First-principles data

[PET-OMAD-S (machine-learned potential)] In3As2N (space group I-4m2, #119): c44 = 35.25 GPa, ν_VRH = 0.323, Vickers hardness (empirical model) = 4.314 GPa, longitudinal sound speed in the polycrystalline material = 4.259 km s⁻¹, transverse wave speed c_T in a polycrystalline solid = 2.177 km s⁻¹, elastic-constant Debye temperature T_D = 254.1 K
[SevenNet-l3i5 (machine-learned potential)] Sn2Ag3Au3 (space group P-6m2, #187): c44 = 11.08 GPa, ν_VRH = 0.462
[PET-MAD-S 1.6 (machine-learned potential)] InGa2B2Bi5 (space group R3m, #160): c44 = 26.13 GPa, ν_VRH = 0.268, longitudinal sound speed in the polycrystalline material = 3.218 km s⁻¹, transverse wave speed c_T in a polycrystalline solid = 1.812 km s⁻¹, elastic-constant Debye temperature T_D = 196.4 K
[SevenNet-l3i5 (machine-learned potential)] TaBi2NaO6 (space group R3, #146): c44 = 26.61 GPa, ν_VRH = 0.315, longitudinal sound speed in the polycrystalline material = 3.494 km s⁻¹, transverse wave speed c_T in a polycrystalline solid = 1.815 km s⁻¹, elastic-constant Debye temperature T_D = 245.2 K
[PET-OMat-S (machine-learned potential)] Ga7NP6 (space group R3m): c44 = 43.12 GPa, ν_VRH = 0.252, Vickers hardness (empirical model) = 7.181 GPa, longitudinal sound speed in the polycrystalline material = 5.862 km s⁻¹, transverse wave speed c_T in a polycrystalline solid = 3.377 km s⁻¹, elastic-constant Debye temperature T_D = 414.3 K
[PET-OMAD-S (machine-learned potential)] Pd3Mg2Sb (space group P-3m1, #164): c44 = 30.24 GPa, ν_VRH = 0.358, longitudinal sound speed in the polycrystalline material = 4.359 km s⁻¹, transverse wave speed c_T in a polycrystalline solid = 2.047 km s⁻¹, elastic-constant Debye temperature T_D = 270.5 K
[MACE-MPA-0 (machine-learned potential)] Sr2Ge3Al (space group P-6m2, #187): c44 = 20.96 GPa, ν_VRH = 0.321, longitudinal sound speed in the polycrystalline material = 3.768 km s⁻¹, transverse wave speed c_T in a polycrystalline solid = 1.936 km s⁻¹, elastic-constant Debye temperature T_D = 217.4 K
[HSE06] NiAgScMg (space group F-43m, #216): c44 = 36.17 GPa, ν_VRH = 0.345, longitudinal sound speed in the polycrystalline material = 4.713 km s⁻¹, transverse wave speed c_T in a polycrystalline solid = 2.295 km s⁻¹, elastic-constant Debye temperature T_D = 298.2 K
[PET-OMAD-S+D3(BJ) (machine-learned potential)] Be5HgCdS7 (space group R3m, #160): c44 = 35.07 GPa, ν_VRH = 0.289, longitudinal sound speed in the polycrystalline material = 5.664 km s⁻¹, transverse wave speed c_T in a polycrystalline solid = 3.087 km s⁻¹, elastic-constant Debye temperature T_D = 404.1 K
[PET-OMAD-S (machine-learned potential)] Zn3AuPd2 (space group P4/mmm, #123): c44 = 67.94 GPa, ν_VRH = 0.370, longitudinal sound speed in the polycrystalline material = 4.128 km s⁻¹, transverse wave speed c_T in a polycrystalline solid = 1.876 km s⁻¹, elastic-constant Debye temperature T_D = 259.8 K
[MACE-MPA-0 (machine-learned potential)] HgSnS2 (space group R-3m, #166): c44 = 2.82 GPa, ν_VRH = 0.275
[MACE-MPA-0 (machine-learned potential)] AgSrO2 (space group P4/mmm, #123): c44 = 18.90 GPa, ν_VRH = 0.287, longitudinal sound speed in the polycrystalline material = 4.707 km s⁻¹, transverse wave speed c_T in a polycrystalline solid = 2.573 km s⁻¹, elastic-constant Debye temperature T_D = 343.9 K
[PET-OMat-S (machine-learned potential)] Al2B6N5P3 (space group P3m1, #156): c44 = 116.3 GPa, ν_VRH = 0.229, longitudinal sound speed in the polycrystalline material = 10.99 km s⁻¹, transverse wave speed c_T in a polycrystalline solid = 6.521 km s⁻¹, elastic-constant Debye temperature T_D = 1020 K
[PET-MAD-S 1.6 (machine-learned potential)] Al4Zn3Ca (space group P4/mmm, #123): c44 = 53.35 GPa, ν_VRH = 0.241, longitudinal sound speed in the polycrystalline material = 5.736 km s⁻¹, transverse wave speed c_T in a polycrystalline solid = 3.350 km s⁻¹, elastic-constant Debye temperature T_D = 419.4 K
[MACE-MPA-0 (machine-learned potential)] W2RhC (space group P63/mmc): c44 = 126.1 GPa, ν_VRH = 0.318, longitudinal sound speed in the polycrystalline material = 4.899 km s⁻¹, transverse wave speed c_T in a polycrystalline solid = 2.531 km s⁻¹, elastic-constant Debye temperature T_D = 361.8 K
[PET-OMat-S (machine-learned potential)] Pb2CdSn2S5 (space group R-3m): c44 = 14.07 GPa, ν_VRH = 0.424, longitudinal sound speed in the polycrystalline material = 3.302 km s⁻¹, transverse wave speed c_T in a polycrystalline solid = 1.201 km s⁻¹, elastic-constant Debye temperature T_D = 139.0 K
[r2SCAN] Nb2TaZr (space group Fm-3m, #225): c44 = 26.92 GPa, ν_VRH = 0.410, longitudinal sound speed in the polycrystalline material = 4.419 km s⁻¹, transverse wave speed c_T in a polycrystalline solid = 1.726 km s⁻¹, elastic-constant Debye temperature T_D = 218.3 K
[GFN1-xTB (tight binding)] GaAl2As3 (space group P31m): c44 = 23.40 GPa, ν_VRH = 0.301, Vickers hardness (empirical model) = 4.399 GPa, longitudinal sound speed in the polycrystalline material = 4.878 km s⁻¹, transverse wave speed c_T in a polycrystalline solid = 2.602 km s⁻¹, elastic-constant Debye temperature T_D = 306.9 K
[PET-OMAD-S (machine-learned potential)] Zn3S2Te (space group R3m, #160): c44 = 22.21 GPa, ν_VRH = 0.312, longitudinal sound speed in the polycrystalline material = 4.496 km s⁻¹, transverse wave speed c_T in a polycrystalline solid = 2.352 km s⁻¹, elastic-constant Debye temperature T_D = 279.5 K
[MACE-MPA-0 (machine-learned potential)] ZnPd2Sr (space group R-3m, #166): c44 = 16.02 GPa, ν_VRH = 0.295, longitudinal sound speed in the polycrystalline material = 3.497 km s⁻¹, transverse wave speed c_T in a polycrystalline solid = 1.886 km s⁻¹, elastic-constant Debye temperature T_D = 222.6 K
[PET-OMat-S (machine-learned potential)] Ga2IrRuLa (space group I-4m2, #119): c44 = 34.72 GPa, ν_VRH = 0.332, longitudinal sound speed in the polycrystalline material = 4.165 km s⁻¹, transverse wave speed c_T in a polycrystalline solid = 2.090 km s⁻¹, elastic-constant Debye temperature T_D = 260.5 K
[SevenNet-0 (machine-learned potential)] YSrNO (space group P4/mmm, #123): c44 = 61.06 GPa, ν_VRH = 0.240, longitudinal sound speed in the polycrystalline material = 6.100 km s⁻¹, transverse wave speed c_T in a polycrystalline solid = 3.568 km s⁻¹, elastic-constant Debye temperature T_D = 468.3 K
[PET-OMat-S (machine-learned potential)] Y2MoAl3 (space group R-3m): c44 = 57.73 GPa, ν_VRH = 0.268, longitudinal sound speed in the polycrystalline material = 5.602 km s⁻¹, transverse wave speed c_T in a polycrystalline solid = 3.152 km s⁻¹, elastic-constant Debye temperature T_D = 383.4 K
[SevenNet-0+D3(BJ) (machine-learned potential)] BaCdSe2O6 (space group R-3): c44 = 19.95 GPa, ν_VRH = 0.348, longitudinal sound speed in the polycrystalline material = 4.073 km s⁻¹, transverse wave speed c_T in a polycrystalline solid = 1.968 km s⁻¹, elastic-constant Debye temperature T_D = 257.6 K